DFT results

Formula  Space group  Theory  Theoretical largest spacing between adjacent energy levels near the Fermi level [eV]  Theoretical gap between the highest occupied and lowest unoccupied levels [eV]  measured
ZnSnO3  R32  DFT-PBEsol  0.949  0.949  ZnSnO3 (phase not stated): band gap = 3.5 eV (1e+20 carriers per cm³)
Cs2YAgF6  Fm-3m  HSE06@PBE  5.316  5.316  -